a-SiO2 with a surface OH coverage of 4.1 per nm², reaction O-H* + Ru(chd)(CO)3 → O-Ru(CO)3(chd·H)* (Ru(chd)(CO)3 = tricarbonyl(1,3-cyclohexadiene)ruthenium) at a full inhibitor layer of (dimethylamino)trimethylsilane (bound by SiMe3(NMe2) + H* → SiC3H9* + C2H7N; 2.8 per nm²), A = 1.45 nm² per cell / HSE06-D3(BJ)//r2SCAN+rVV10 (remark: not checked against measurements; from a constrained structure, not a true saddle; one patch of a glass that a learned potential made; the slab has a lower form) / apparent activation energy relative to the separated reactants 4.37 eV / activation barrier relative to the adsorbed state 4.94 eV / change in transition-state energy on inhibition, inhibited minus uninhibited, most favourable site on each surface 4.51 eV